formula & symmetry & system & method & remark & result \\
\hline
CoAgAl$_2$(1 1 0) & #123 & 6.1-Å-thick slab & LDA & doubtful & spin polarization around the Fermi energy -10.36 % \\
WVS4 & P-6m2 & neutral Li interstitial, 24-atom cell & r²SCAN & - & spin polarization around the Fermi energy -71.61 %; total spin moment m$_s$ of the cell 2.976 μ_B; maximum local spin moment 0.760 μ_B \\
cubic CoZrF6 & Fm-3m & - & r2SCAN+rVV10 & - & spin polarization around the Fermi energy -100 %; maximum local spin moment 2.635 μ_B \\
β-titanium trichloride & #193 & - & r2SCAN+rVV10 & doubtful: the k-mesh, or the interpolation on it, may be too coarse & spin polarization around the Fermi energy 34.40 %; maximum local spin moment 0.146 μ_B \\
BaCr$_2$As$_2$(1 0 1) & #139 & 3.8-Å-thick slab & PBEsol & not the ground state; doubtful & spin polarization around the Fermi energy 48.27 %; maximum local spin moment 3.499 μ_B \\
CsFeSe$_2$ & #71 & neutral V$_\text{Se}$ center (2-fold site), periodic cell with 32 atoms & PBE & doubtful: the average over energy may be far from the value at the Fermi level itself, and can even change the other way & spin polarization around the Fermi energy 27.49 % \\
MnCo$_2$Ge & #225 & Ni$_\text{Co}$ center, dopant: Ni, 12.5% & PBE & doubtful: the average over energy may be far from the value at the Fermi level itself, and can even change the other way & spin polarization around the Fermi energy 35.93 % \\
Cu$_3$Ni & - & (111) surface slab, thickness ≈ 8 Å, Co substituted for the outermost Cu & PBEsol & - & spin polarization around the Fermi energy -80.48 %; maximum local spin moment 1.698 μ_B \\
MnFe & Pm-3m & - & r²SCAN & - & spin polarization around the Fermi energy 50.87 %; maximum local spin moment 2.018 μ_B \\
copper & - & (111) surface slab, thickness ≈ 10 Å, Ni substituted for the outermost Cu & r²SCAN & doubtful & spin polarization around the Fermi energy -57.41 %; maximum local spin moment 0.799 μ_B \\
hexagonal close-packed ruthenium & - & Co$_\text{Ru}$ center, 1 in every 36 substituted & PBE & doubtful & spin polarization around the Fermi energy -0.30 % \\
NiFe & - & (110) film, about 10 Å thick, with Mn for the outermost Fe & WC & doubtful & spin polarization around the Fermi energy -53.32 % \\
Heusler Co$_2$MnSi & - & In$_\text{Si}$ center, 1 in every 8 substituted & PBEsol & doubtful: the average over energy may be far from the value at the Fermi level itself, and can even change the other way & spin polarization around the Fermi energy 61.90 % \\
Li$_3$GdAg$_4$ & #229 & - & WC & - & spin polarization around the Fermi energy -36.16 %; maximum local spin moment 6.987 μ_B \\
FeCoNi(0 1 0) & #44 & 7.0-Å-thick slab & LDA & - & spin polarization around the Fermi energy -52.78 %; maximum local spin moment 2.641 μ_B \\
NiAs-type chromium antimonide(11$\bar{2}$0) & #194 & 3.9-Å-thick slab & PBEsol & doubtful & spin polarization around the Fermi energy 74.52 % \\
SnRuSr$_{2}$O$_{6}$ & No. 87 & N at the O position (N$_\text{O}$) (4-fold site), x_N = 8.33% & PBE & not the ground state; doubtful & spin polarization around the Fermi energy -34.96 %; total spin moment m$_s$ of the cell 2.396 μ_B \\
MnSb$_2$Se$_4$ & #2 & - & r2SCAN+rVV10 & not the ground state; doubtful & spin polarization around the Fermi energy 59.35 % \\
BiCrS$_2$Br$_2$ & #25 & 2D sheet, 2-layer & r²SCAN & - & spin polarization around the Fermi energy 99.56 %; maximum local spin moment 3.124 μ_B \\
CsCl-type SiRu & Pm-3m & V substituting for Si, 1 in 16 & PBE & - & spin polarization around the Fermi energy 33.65 % \\
TaNb$_2$Co$_3$Ge$_2$Si & #38 & - & revPBE & - & spin polarization around the Fermi energy -3.41 %; maximum local spin moment 0.395 μ_B \\
Fe$_4$Ni & #69 & - & PBE & doubtful & spin polarization around the Fermi energy -26.11 % \\
MnGaGe(1 0 0) & #129 & 7.9-Å-thick slab & PBE & doubtful & spin polarization around the Fermi energy -12.03 % \\
iron(II) iodide & - & Ga$_\text{Fe}$ center in a sheet, biaxial strain ε$_∥$ = +0.5%, Ga doping level 25% & PBE & not the ground state & spin polarization around the Fermi energy -78.69 %; total spin moment m$_s$ of the cell 11.51 μ_B; maximum local spin moment 3.333 μ_B \\